First-principles data

a Fe$_3$CoPdNi(010) slab (Cm) (3.6-Å-thick slab) was studied in SevenNet-l3i5 (machine-learned potential), where its surface energy equals 1.66 J/m^2. Within PBE, a Ti$_2$Nb$_5$(110) slab (C2/m) (13.5-Å-thick slab) is found to have a surface energy of 2.16 J/m^2. a wurtzite gallium(III) phosphide(11$\bar{2}$0) slab (5.7-Å-thick slab) was studied in rSCAN (remark: doubtful: it includes the strain energy of another functional's geometry), where its surface energy equals 0.85 J/m^2. Experiment gives GaP (F-43m) a surface energy of 2.6 J/m² (single crystal, (100) face, indentation bend fracture). a CdSb$_4$(001) slab (P2$_1$/c) (4.5-Å-thick slab) was studied in RPBE (remark: doubtful: it includes the strain energy of another functional's geometry), where its surface energy equals 0.22 J/m^2. a Ti$_9$Se$_2$(010) slab (Pbam) (15.3-Å-thick slab) was studied in PBEsol, where its surface energy equals 1.59 J/m^2. a TaSiAs(100) slab (P4/nmm) (3.5-Å-thick slab) was studied in PET-OMAD-S (machine-learned potential), where its surface energy equals 1.71 J/m^2. a HfTiSi$_2$(010) slab (P2$_1$/m) (5.5-Å-thick slab) was studied in PET-OMat-S (machine-learned potential), where its surface energy equals 1.81 J/m^2. Within LDA, a (11$\bar{2}$0) slab of NaBiS$_2$ (sodium bismuth sulfide) (R$\bar{3}$m) (4.0-Å-thick slab) is found to have a surface energy of 0.44 J/m^2. Within PBE, an In$_3$PAsSb(11$\bar{2}$0) slab (P3m1) (6.5-Å-thick slab) (remark: doubtful: it includes the strain energy of another functional's geometry) is found to have a surface energy of 0.45 J/m^2. a CdTaVO$_6$(010) slab (Cm) (7.4-Å-thick slab) was studied in CHGNet 0.3.0 (machine-learned potential), where its surface energy equals 0.47 J/m^2. Within non-SCC DFTB (tight binding), the (110) surface of stishovite (SiO2) (P42/mnm) (11.9 Å film) is found to have a surface energy of 0.66 J/m^2. Measurements on SiO2 (phase not stated) find a mean surface energy of 0.287 J/m². Within PBEsol, the (111) surface of Pd (Fm-3m) (9.0 Å film) is found to have a surface energy of 1.68 J/m^2. In experiments on Pd (fcc, Fm-3m), the mean surface energy is 2.1 J/m². an InGaN$_2$(11$\bar{2}$0) slab (P3m1) (10.1-Å-thick slab) was studied in PBE+D4 (remark: doubtful: it includes the strain energy of another functional's geometry), where its surface energy equals 1.58 J/m^2. Within PBE, an In$_4$S$_5$Se(100) slab (C2) (19.5-Å-thick slab) is found to have a surface energy of 0.32 J/m^2. a Zn$_2$SSe(010) slab (Pmc2$_1$) (20.2-Å-thick slab) was studied in SevenNet-l3i5+D3(BJ) (machine-learned potential), where its surface energy equals 0.56 J/m^2. Within rev-vdW-DF2, a KSnAs(10$\bar{1}$0) slab (P6$_3$mc) (14.2-Å-thick slab) (remark: doubtful: the cells may differ in a second way, such as a distortion that only some of them made, so their differences needn't come from the stated change) is found to have a surface energy of 0.68 J/m^2. The (100) surface of In3P2Sb (I-4m2) (6.5 Å film) was studied in PW91 (remark: doubtful: it includes the strain energy of another functional's geometry), where its surface energy equals 0.49 J/m^2. an Ir$_2$NiSi$_6$(100) slab (Immm) (5.9-Å-thick slab) was studied in LDA, where its surface energy equals 1.67 J/m^2. a GaAlAsSb(11$\bar{2}$0) slab (P3m1) (6.3-Å-thick slab) was studied in PBE, where its surface energy equals 0.47 J/m^2. Within r²SCAN, the (100) surface of α-RbAlF4 (P4/mbm) (10.4 Å film) (remark: doubtful: it includes the strain energy of another functional's geometry) is found to have a surface energy of 0.53 J/m^2. Within r2SCAN+rVV10, a Ba$_3$Sc$_2$O$_6$(101) slab (I4/mmm) (12.1-Å-thick slab) is found to have a surface energy of 0.95 J/m^2. Within PBE, a Sn$_4$Ge$_3$(001) slab (C2/m) (18.5-Å-thick slab) is found to have a surface energy of 0.29 J/m^2. a rock-salt indium(III) phosphide(001) slab (13.8-Å-thick slab) was studied in MACE-MPA-0 (machine-learned potential), where its surface energy equals 0.26 J/m^2. Experimentally, InP (F-43m) has a surface energy of 0.86 J/m² (single crystal, (110) face, indentation bend fracture). The (110) surface of InGaS3 (C2/m) (11.0 Å film) was studied in r²SCAN, where its surface energy equals 0.69 J/m^2.